First-principles data

crystal; space group; method; result
TaNbV2GeSi; Pm, #6; PET-OMat-S (machine-learned potential); lowest optical phonon at the zone centre (negative if imaginary) 94.20 cm⁻¹
ordered Mg0.25Zn0.75Po; P-43m, #215; DFT (PBEsol); bulk modulus 39 GPa